CaFeNi₁₄O₁₆ (space group #65) was studied in r²SCAN+U, where its bulk elastic modulus equals 200 GPa.

Within r²SCAN, the (201) surface of Mg2Pd2In (space group P4/mbm) (remark: on (201), nearest to Pd) is found to have a r2SCAN dissociative adsorption energy of CH₄ (adjacent fragments) of 0.78 eV.

The (112) surface of CdF2·2H2O (space group I-4m2) was studied in r²SCAN+rVV10, where its γ_surf equals 0.5 J m⁻².

Within r²SCAN+rVV10, AgBeGaTe₃ (space group #9) is found to have a mean atomic volume of 27 Å³ per atom.

Within r²SCAN+rVV10, CaMgTe₂ (space group #166) is found to have a D_calc of 4.59 g cm⁻³, an energy above the lowest-energy combination of other phases of 37 meV per atom and a cohesive energy E_c of 3.69 eV atom⁻¹.

Ba₂Cs₂HfNb₂O₁₀ (space group #42) was studied in r²SCAN, where its bulk elastic modulus equals 65 GPa.

Within r²SCAN, Ho₂MgTe₄ (space group #227) is found to have a shear modulus of elasticity of 16 GPa and a Young's modulus (Y) of 42 GPa.

W4Sb3As3Se8 (space group P3) was studied in HSE06+D3, where its ΔE_f equals -0.3 eV atom⁻¹.

Within r²SCAN+rVV10, CuHg₆Mg₈MoTe₁₆ (space group #8) is found to have a D_calc of 5.64 g cm⁻³, an energy above the lowest-energy combination of other phases of 89 meV per atom, a cohesive energy E_c of 2.68 eV atom⁻¹ and a DOS at E_F of 0.06 per eV per atom.

Within r²SCAN+U, at the ground state's structure, CaMgO₄Si olivine is found to have an estimated energy separation from the Ce³⁺ 5d state to the conduction band minimum of 0.95 eV.

Within r²SCAN, AlTc₂Ti (space group #225) is found to have a net magnetization of 0.0 Bohr magnetons per atom.

Within r²SCAN, the (11̄0) Bi₈InO₄₈RhSc₆Sr₁₆ surface (space group #2) (remark: may be polar) is found to have a γ_surf of 1.2 J m⁻².

Within HSE, AlBaLaO₅Sr (space group #57) is found to have a ΔE_f of -3.1 eV atom⁻¹.

The (100) surface of Nb3WB4 (space group Amm2) was studied in r²SCAN, where its γ_surf equals 3.3 J m⁻².

Within r²SCAN, Gd₄HfN₅ (space group #166) is found to have a shear modulus of elasticity of 126 GPa and a Young's modulus (Y) of 307 GPa.

Within r²SCAN+rVV10, v_Te⁰ in F₆SbTe₂ (space group #2) (Te-rich conditions) is found to have an energy of formation of 1.0 eV.

Within r²SCAN, Cu₃Ni₁₂V₄Zn (space group #11) is found to have a theoretical energy gap of 0.0 eV.

Within r²SCANh, AsIrO₄₀Sn₁₄Ti₄ (space group #2) is found to have a net magnetization of 0.0 Bohr magnetons per atom.

the (0001) KLi₂Na₃Sb₂ surface (space group #166) was studied in r²SCAN+rVV10 (remark: may be polar), where its γ_surf equals 0.5 J m⁻².

1T-SiTe₂ (space group #164) was studied in r²SCAN+D4, where its theoretical energy gap equals 0.0 eV.

Within r²SCAN, NiCu2Be2 (space group P4/mmm) is found to have a D_calc of 7.05 g cm⁻³, an energy above the lowest-energy combination of other phases of 9 meV per atom, a cohesive energy E_c of 4.23 eV atom⁻¹ and a DOS at E_F of 0.34 per eV per atom.

C₃CrHf₂V (space group #8) was studied in r²SCAN, where its theoretical energy gap equals 0.0 eV.

O₆STe (space group #2) was studied in r²SCAN+D4, where its D_calc equals 4.14 g cm⁻³.

A neutral N vacancy in HfTi3N4 (space group Cmmm) was studied in r²SCAN, where its total magnetic moment change ΔM upon vacancy formation equals 0.00 μB.

In4Sb3P (space group Pmm2) was studied in r²SCAN+rVV10, where its ΔE_f equals -0.2 eV atom⁻¹.

β-SSn was studied in HSE, where its theoretical min. direct gap equals 1.11 eV and its theoretical E_g (with SOC) equals 0.55 eV. Measurements on SSn (α, herzenbergite) find a band gap of 1.1 eV (bulk). Measurements on SSn (α, orthorhombic) find a smallest direct gap of 1.3 eV.

Within r²SCAN+rVV10, GeSi₃ (space group #166) is found to have a ΔE_f of 0.0 eV atom⁻¹.

Within r²SCAN, the (0001) CrP₄Si₂ surface (space group #160) is found to have a γ_surf of 0.0 J m⁻².

Al₂InO₆Sc (space group #164) was studied in r²SCAN, where its ΔE_f equals -3.0 eV atom⁻¹.

Within r²SCAN+rVV10, the (201) surface of Sb5Se5S2 (space group C2/m) is found to have a γ_surf of 0.2 J m⁻².

Ag2HgSnTe4 (space group P-42m) was studied in r²SCAN+rVV10, where its ΔE_f equals -0.1 eV atom⁻¹.

Within r²SCAN+rVV10, IIn₇MoSb₁₅Sn₄Zn₄ (space group #1) is found to have a ΔE_f of -0.1 eV atom⁻¹.